DFT results

Calculations on Bi substituting for Te (site 3 of 3) in 1T'-TaTe2 [C2/m] (1 in 18) with rVV10 yield a D(E) averaged from about 0.4 eV below to about 0.4 eV above E_F of 0.478 states/eV per atom. With vdW-DF-cx, we obtain for tetragonal NbW8 [I4/mmm, no. 139] a D(E) averaged from about 0.4 eV below to about 0.4 eV above E_F of 0.428 states/eV per atom. Calculations on monoclinic Sr2HfIrO6 [C2/m, no. 12] with LDA yield a D(E) averaged from about 0.4 eV below to about 0.4 eV above E_F of 0.441 states/eV per atom and a largest local magnetic moment (spin contribution) of 0.002 μ_B. With PBEsol, we obtain for a neutral fluorine vacancy (VF) in trigonal Cs2BiF6 [P-3m1, no. 164] (27-atom cell) (remark: doubtful: the average over energy may be far from the value at the Fermi level itself, and can even change the other way) a D(E) averaged from about 0.4 eV below to about 0.4 eV above E_F of 0.221 states/eV per atom. With LDA, we obtain for MoP [P3m1] a D(E) averaged from about 0.4 eV below to about 0.4 eV above E_F of 0.418 states/eV per atom. Calculations on a neutral Ti vacancy (site 5 of 5) in WTi5C4Si2 [P3m1] (48-atom cell) with HSE06 yield a D(E) averaged from about 0.4 eV below to about 0.4 eV above E_F of 0.255 states/eV per atom. With PBEsol, we obtain for hexagonal Sr2Lu2CP2 [P-6m2, no. 187] (under -0.75% of biaxial strain in the (0001) plane (on the ordered crystal's own axes)) a D(E) averaged from about 0.4 eV below to about 0.4 eV above E_F of 0.316 states/eV per atom. With HSE06, we obtain for a neutral copper-on-lanthanum antisite defect (CuLa) in tetragonal Ca2LaCu [P4mm, no. 99] (32-atom cell) a D(E) averaged from about 0.4 eV below to about 0.4 eV above E_F of 0.807 states/eV per atom.